Computed values

According to rev-vdW-DF2, O absorbed interstitially beneath the Ni-terminated (100) surface of δ-phase Ni2Si (b < a < c setting, O coverage 1.9 nm⁻², lowest-energy site ≤ 2.15 Å deep) (remark: this method missed its lab check on pure metals; the clean slab may be magnetic; a whole plane shifted sideways, so it may depend on the slab's size) has an absorption energy (O referenced to gas-phase H2O − H2, negative = exothermic) of 1.96 eV. According to rev-vdW-DF2, subsurface interstitial S under the Rh(100) surface (1.7 S atoms/nm², most stable site 2.15 to 4.3 Å deep) (remark: this method missed its lab check on pure metals) has an absorption energy (S referenced to gas-phase H2S − H2, negative = exothermic) of 1.64 eV and an energy with respect to surface-adsorbed S of 4.58 eV.